formula; system; functional; remark; result
conversion of HF and Zn(OH)(SeH)(H2O)2 to ZnF(OH)(H2O)2 and SeH2 in an aqueous medium; un-ionized molecules at 1 M in pure water, without explicit solvation; ωB97M-V/SMD//B3LYP-D4; "checked against only a few measurements; the continuum hydrates HF too weakly"; "Gibbs energy of reaction at 25 °C 9.9 kJ/mol; electronic energy of reaction 23.6 kJ/mol"
conversion of SiF(SiH3)3 and HOCl to HCl and SiF(SiH3)2(OSiH3) in an aqueous medium; un-ionized molecules at 1 M in pure water, without explicit solvation; ωB97M-V/C-PCM//B3LYP-D4; checked against only a few measurements; Gibbs energy of reaction at 25 °C -438.0 kJ/mol
conversion of Br2 and GeH2(SiH3)2 to SiH3Br and GeH2Br(SiH3) in an aqueous medium; un-ionized molecules at 1 M in pure water, without explicit solvation; DLPNO-CCSD(T)/CBS//B3LYP-D4 plus ωB97M-V/SMD solvation; checked against only a few measurements; Gibbs energy of reaction at 25 °C -250.1 kJ/mol
conversion of H2O2 and Si(OH)2(NHSiH3)2 to SiH3(NH2) and Si(OH)2(OOH)(NHSiH3) in an aqueous medium; un-ionized molecules at 1 M in pure water, without explicit solvation; r²SCAN-D4/SMD//B3LYP-D4; checked against only a few measurements; Gibbs energy of reaction at 25 °C -18.9 kJ/mol
conversion of HOCl and GeH3(GeH3) to HCl and GeH2(OH)(GeH3) in an aqueous medium; un-ionized molecules at 1 M in pure water, without explicit solvation; PBE0-D3(BJ)/SMD//B3LYP-D4; checked against only a few measurements; Gibbs energy of reaction at 25 °C -265.2 kJ/mol
conversion of HOCl and GeH2(SiH3)2 to HCl and GeH(OH)(SiH3)2 in an aqueous medium; un-ionized molecules at 1 M in pure water, without explicit solvation; DLPNO-CCSD(T)/CBS//B3LYP-D4 plus ωB97M-V/SMD solvation; checked against only a few measurements; Gibbs energy of reaction at 25 °C -264.2 kJ/mol
process H2O2 + SnF3(OSi(OH)3) → SnF3(OOH) + Si(OH)4 in the aqueous phase; un-ionized molecules at 1 M in pure water, without explicit solvation; PBE0-D3(BJ)/SMD//B3LYP-D4; checked against only a few measurements; Gibbs energy of reaction at 25 °C 18.2 kJ/mol
the aqueous reaction HBr + Zn(OH)(SeH)(H2O)2 → ZnBr(OH)(H2O)2 + SeH2; undissociated molecules at 1 mol/L in pure water, no explicit solvent; ωB97M-V/C-PCM//B3LYP-D4; checked against only a few measurements; Gibbs energy of reaction at 25 °C -53.6 kJ/mol
the aqueous reaction HF + Ti(OH)3(NHTiF3) → TiF4 + Ti(OH)3(NH2); undissociated molecules at 1 mol/L in pure water, no explicit solvent; ωB97M-V/C-PCM//B3LYP-D4; checked against only a few measurements; Gibbs energy of reaction at 25 °C -97.8 kJ/mol
the aqueous reaction S(O)2(OH)(OOH) + SiH2(GeH3)2 → H2SO4 + SiH(OH)(GeH3)2; undissociated molecules at 1 mol/L in pure water, no explicit solvent; ωB97M-V/SMD//B3LYP-D4; checked against only a few measurements; "Gibbs energy of reaction at 25 °C -423.8 kJ/mol; electronic energy of reaction -430.1 kJ/mol"
the aqueous reaction H2O2 + In(OH)2(NHInF2(H2O))(H2O) → InF2(OOH)(H2O) + In(OH)2(NH2)(H2O); undissociated molecules at 1 mol/L in pure water, no explicit solvent; DLPNO-CCSD(T)/CBS//B3LYP-D4 plus ωB97M-V/SMD solvation; checked against only a few measurements; Gibbs energy of reaction at 25 °C 23.0 kJ/mol
the aqueous reaction HCl + Mo(O)2(OH)(NHMo(O)2(OH)) → Mo(O)2(OH)(NH2) + Mo(O)2Cl(OH); undissociated molecules at 1 mol/L in pure water, no explicit solvent; LC-ωPBE-D3(BJ)/SMD//B3LYP-D4; checked against only a few measurements; Gibbs energy of reaction at 25 °C -76.0 kJ/mol
the aqueous reaction Si(CH3)2(OSiH3)(CH2CH3) + HF → SiF(CH3)2(CH2CH3) + SiH3(OH); undissociated molecules at 1 mol/L in pure water, no explicit solvent; ωB97M-V/C-PCM//B3LYP-D4; checked against only a few measurements; Gibbs energy of reaction at 25 °C -32.2 kJ/mol
aqueous reaction HF + SiF3(C(SiH3)3) → SiF4 + SiH3(CH(SiH3)2); un-ionized molecules at 1 M in pure water, without explicit solvation; DLPNO-CCSD(T)/CBS//B3LYP-D4 plus ωB97M-V/SMD solvation; "checked against only a few measurements; the continuum hydrates HF too weakly"; Gibbs energy of reaction at 25 °C -100.3 kJ/mol
reaction SiF3(N(CH3)2) + H2O → CH3(NHCH3) + SiF3(OH) in aqueous solution; un-ionized molecules at 1 M in pure water, without explicit solvation; r²SCAN-D4/SMD//B3LYP-D4; checked against only a few measurements; Gibbs energy of reaction at 25 °C -52.1 kJ/mol
conversion of H2O and SiF3(SiH2OH) to SiH3(OH) and SiF3(OH) in an aqueous medium; un-ionized molecules at 1 M in pure water, without explicit solvation; PBE0-D3(BJ)/SMD//B3LYP-D4; checked against only a few measurements; Gibbs energy of reaction at 25 °C -112.2 kJ/mol